Calculated properties

| Compound | Space group | System | Functional | Remark | Result |
|---|---|---|---|---|---|
| nickel monoaluminide | Pm-3m | vacancy-mediated migration of lanthanum, on Al's site, paired with a vacancy of Al | PBEsol on r2SCAN geometries | the same calculation in r2SCAN missed its lab check | activation energy of diffusion at a fixed vacancy concentration 1.26 eV |
| gaseous AuF | - | name: gold monofluoride | binary-encounter-Bethe (BEB) theory on G0W0 levels//ωB97X-D3(BJ) | not checked against measurements | peak total electron-impact ionization cross section 7.93 Å²; electron energy at the peak of the ionization cross section 88 eV |
| S on N's site with added H near the interface of Si3N4 on the polar faces of GaN | - | 3.9 Å into the GaN from interface 1, the Ga face, (0001), of GaN against Si3N4 | HISS | one site in one model; not checked against measurements | binding energy (positive if bound) relative to a free H atom (charge +1 before and after) -0.32 eV; binding energy (positive if bound) relative to a free H atom (Fermi level at the VBM of GaN) 3.40 eV; binding energy (positive if bound) relative to a free H atom (Fermi level at mid-gap of GaN) 1.37 eV; binding energy (positive if bound) relative to a free H atom (Fermi level at the CBM of GaN) 1.21 eV |
| monoclinic HfO2 | P21/c | Lu on Hf's site next to Ti on Hf's site, charge +1, spin 1, about C1 symmetry, nucleus: Ti with 7 O at 1.82 to 2.22 Å, part of the defect, 2.08 Å from the atom with the most spin | PBEsol on HSE06 geometries | not checked against measurements | quadrupole coupling eQVzz/h of ⁴⁷Ti 23.9 MHz |
| bilayer of GaSe-type Ga2SSe (S-Ga-Ga-Se from the bottom) on GaSe-type Ga2SSe (Se-Ga-Ga-S from the bottom) with its upper layer shifted 1/6 of the cell's long diagonal from AbbA AccA stacking | - | sites lettered from the bottom, anions in capitals, AbbA BaaB is at 1/3 | r2SCAN+rVV10 | not checked against measurements | energy relative to AbbA BaaB stacking 43.81 meV per unit cell; interlayer spacing between the facing atomic planes 3.550 Å |
| Se on S's site in free-standing monolayer GeS (puckered) | - | - | HSE06 | - | most stable charge with Fermi level in mid gap 0.00 e; only stable charge 0.00 e |
| one Re atom on a substrate-free 1T-PtS2 single layer with an isolated S vacancy in the upper atomic plane of S | - | - | r2SCAN+rVV10 | not checked against measurements; the saddle is unconfirmed; a trap on the path costs more to leave; from below, a trap on the path costs more to leave | barrier to pass through the sheet from where it lands (from above) 3.98 eV; barrier to pass through the sheet from where it lands (from below) 0.99 eV |
| α-cristobalite SiO2(101) with 4.9 single silanols per nm² | - | reaction O-SbCl2* + H2S → O-SbCl(SH)* + HCl (co-reactant's ligand exchange; following O-H* + SbCl3 → O-SbCl2* + HCl; the grafted Sb is bonded to one O of the surface), 1.63 nm² cell | rev-vdW-DF2//r2SCAN+rVV10 | r2SCAN+rVV10 missed its lab check on barriers; a higher saddle may lie on the way | activation barrier (from the adsorbed state) 0.61 eV; transition-state energy (relative to the separated reactants) 0.17 eV; reverse barrier (from the adsorbed products) 0.18 eV; overall barrier (largest rise from any state to a later one, desorption included) 0.74 eV |
| low-density a-InGaZnO4 model with ρ = 5.24 g·cm⁻³ | - | H atom (neighbours Ga at 1.55 Å (which has 3 O); nearest O at 2.69 and 2.71 Å) at an O vacancy holding one H (charge 0; as H on metal; the missing O was bonded to 2 In and 1 Ga; nearest metals Ga at 2.0 Å, In at 2.3 Å, In at 2.9 Å, Ga at 3.0 Å and In at 3.5 Å) | LAK on r2SCAN geometries | not checked against measurements; a learned potential made the glass; it may ionize in a larger cell; this form is never the stable one in HSE06 | isotropic ¹H hyperfine coupling 9.0 MHz; principal ¹H hyperfine value (smallest in size) 8.2 MHz; principal ¹H hyperfine value (middle in size) 8.5 MHz; principal ¹H hyperfine value (largest in size) 10.3 MHz |
| F⁻-promoted Si–O bond hydrolysis of the SiO2 cluster model SiF3-OSi(OH)3 in water | - | 3 further explicit waters, etchant at 1 mol/L, associative path | r2SCAN-D4/SMD//B3LYP-D4 | this method missed its lab check | Gibbs energy of the product complex relative to the separated reactants (25 °C) -26.7 kJ/mol |
| α-aluminum oxide | - | ruthenium substitutional on aluminum (RuAl), charge -2, spin 1/2, about C1 symmetry, nucleus: O with 3 Al at 1.75 to 1.90 Å and 1 Ru at 2.30 Å, 2.3 Å from the atom with the most spin | HSE06 | this charge is never the stable one | net p spin on the atom (in its PAW sphere) 0.059 electrons |
| Ge(100)-(2×1):H,SH in which every dimer carries one SH and one H and every SH sits on the same side of the row | - | etch step (*Ge)2(*GeH)Ge(SH) + H2O(g) + H2O(g) → (*Ge)2Ge(OH)(SH) + *GeH2 + H2O(g) (H2O breaking the Ge-Ge dimer bond, with a second H2O as the proton's relay), at a site where one Ge atom starts bonded to S at 2.26, Ge at 2.45, Ge at 2.46, Ge at 2.50 Å, 1.28 nm² cell | RPBE//r2SCAN+rVV10 | not checked against measurements | co-adsorption energy of both molecules before reaction (negative if bound) -0.18 eV; reaction energy (from the separated reactants to the separated products) 0.67 eV; reaction energy (from the separated reactants to the adsorbed products, before desorption) 0.74 eV; desorption energy of the gaseous product -0.07 eV |
| Zn2SnO4 (P4122) with 3.12% of the Zn atoms replaced by Ti (7.7×10²⁰ cm⁻³) | - | periodic array of neutral dopants, site beside 6 O, at the undoped r2SCAN lattice, no spin-orbit coupling | LAK on r2SCAN geometries | not checked against measurements | Fermi level above the conduction band edge (undoped host with as many electrons in jellium) 0.947 eV |
| indium(III) phosphide | F-43m | P-site C at the 30° In-core Shockley partial, Burgers vector 1/6⟨112⟩, line along ⟨110⟩, glide plane (111), core structure: glide set, with its core atoms paired along the line, one defect per 16.7 Å of line | r2SCAN | - | distance from C to its nearest atom (in the bulk, charge -1) 2.22 Å; Löwdin charge of C (in the bulk, charge -1) -0.84 e |
| beryllia | P6_3mc | wurtzite structure, in shear on (10-10) along [-12-10], other stresses relaxed | HSE06 on r2SCAN geometries | the same calculation in r2SCAN missed its lab check | ideal shear strength (estimated at r2SCAN's peak strain) 29.2 GPa |
| the reaction CH3OH* → CH2OH* + H* on Mo(110) precovered with 2.3 (EtCp) per nm² | - | 1.75 nm² cell | RPBE//rev-vdW-DF2 | not checked against measurements | reaction energy (each species adsorbed separately) 0.28 eV |